Task: estimate the GGA-PBE result for ilmenite-type MnSnO3 (R-3).
Answer: computed lowest direct bandgap 0.356 eV

Q: What does mBJ give for monoclinic Zn$_{3}$In$_{2}$GeO$_{8}$ (Cm, No. 8)?
A: The computed lowest direct bandgap is 2.507 eV.

Task: estimate the HSE06@PBE result for HgZn4S3Se2 (Cm).
Answer: computed lowest direct bandgap 1.121 eV

Task: estimate the PBE0 result for orthorhombic SnSi$_{3}$Ge$_{4}$ (Pmm2, No. 25).
Answer: computed lowest direct bandgap 1.527 eV

Q: What does HSE06@PBE give for a two-dimensional structure of HfSn$_{2}$S$_{5}$Se (biaxially strained in plane by -0.75%)?
A: The computed lowest direct bandgap is 2.092 eV.

Q: What does GGA-PBE give for rhombohedral ScGaO$_{3}$ (R32, No. 155) (in the InGaO$_{3}$ lattice)?
A: The computed lowest direct bandgap is 3.406 eV.

As measured, AlN (P63mc) has a band gap of 6.2 eV (2H, direct).
Q: What does GW (G0W0 from PBE) give for wurtzite AlN (P63mc)?
A: The computed lowest direct bandgap is 5.582 eV.

Task: estimate the PBE0@PBE result for rhombohedral NaLiTaNbO$_{6}$ (R3, No. 146) ([1$\bar{1}$00] axis strained by +1%, remaining dimensions unchanged).
Answer: computed lowest direct bandgap 5.759 eV

Task: estimate the GGA-PBEsol result for monoclinic Rb$_{12}$IClBr$_{10}$ (C2/m, No. 12) (P = 4.5 GPa).
Answer: computed lowest direct bandgap 4.395 eV

Q: What does HSE06@PBE give for tetragonal BiYO$_{2}$Te (I4mm, No. 107) ([100] axis strained by +2.4%, remaining dimensions unchanged)?
A: The computed lowest direct bandgap is 1.918 eV.

In experiments on CdTe (F-43m), the band gap is 1.5 eV (sphalerite, at Γ).
Task: estimate the r2SCAN+rVV10 result for zinc-blende cadmium telluride.
Answer: computed lowest direct bandgap 1.164 eV

Q: What does WC give for monoclinic Sc$_{2}$Y$_{2}$Al$_{3}$N$_{7}$ (Cm, No. 8)?
A: The computed lowest direct bandgap is 1.420 eV.